DFT results

r²SCAN gives neutral V_Si in TaSi₂C₃ (I4̄m2, #119) (30-atom supercell) a density of states within about 0.4 eV of the Fermi level of 0.173 states/eV per atom. PBEsol+DMFT predicts that iron monoboride (Cmcm, #63) has a largest lasting moment of a d shell in the paramagnet of 1.003 μB and a largest instantaneous moment of a d shell of 1.930 μB. optPBE-vdW predicts that neutral V_N (site 1 of 2) in Hf₈C₂N₃ (C2/m, #12) (pure-element reservoirs, 26-atom supercell) (remark: doubtful: it includes the strain energy of another functional's geometry) has a defect formation energy of 3.57 eV. TM predicts that Ir_Al (site 3 of 3) in Al₅W (P6₃22, #182) (site fraction 1/30) (remark: doubtful: it includes the strain energy of another functional's geometry) has a substitution energy of -0.61 eV. r2SCAN+D4 gives the (010) surface of InAl2P3 (Cc) (11.9 Å film) an ionization potential of 5.75 eV. vdW-DF3-opt1 predicts that a (112̄0)-oriented Au₃Sb₂ surface (R3̄m, #166) (4.0 Å slab) has a density of states within about 0.2 eV of the Fermi level of 0.476 states/eV per atom. HISS+SOC predicts that a (112̄0)-oriented ZnCs₄As₂ surface (R3̄m, #166) (6.2 Å slab) has a calculated band gap of 0.99 eV. GGA-PBEsol predicts that BiIrTh (F4̄3m, #216) has an energy of formation of -0.71 eV per atom. rev-vdW-DF2 gives a (001)-oriented Pd₄Ti₃ surface (I4/mmm, #139) (10.2 Å slab) a calculated band gap of 0.00 eV. GGA-PBEsol gives neutral Al_Ni in Al₆NiCo (R3m, #160) (32-atom supercell) a mean outward shift of the defect site's first shell of neighbours of 0.059 Å and a largest shift of a host atom of 0.188 Å. MS-B86bl gives neutral Nb_Ti in Mo₂NbTi (F4̄3m, #216) (pure-element reservoirs, 32-atom supercell) (remark: doubtful: it includes the strain energy of another functional's geometry) a defect formation energy of -0.16 eV. GGA-PBEsol gives a (010)-oriented AlGa₂P₂Sb surface (Cm, #8) (6.0 Å slab) an electron affinity of 5.05 eV.